Within PBEsol+DMFT, SrRu2O6 in P-31m (-4.5% biaxial strain in the (0001) plane) is found to have a largest persistent d-electron local moment in the paramagnet of 1.184 μB and a max. instantaneous d moment of 1.989 μB. Within PBEsol+DMFT, cubic PtV in No. 221 is found to have a largest persistent d-electron local moment in the paramagnet of 1.672 μB, a max. instantaneous d moment of 2.419 μB and a quasiparticle mass renormalisation of 2.547.